Calculated properties

Re2SiGe in P2_1, no. 4, (100) facet, 4.8 Å thick by PBEsol -> average DOS within approximately ±0.2 eV of the Fermi level 0.707 states/eV per atom
CuPt-type InGaAs2, (11-20) facet, 4.2 Å thick by PBE -> EA 3.54 eV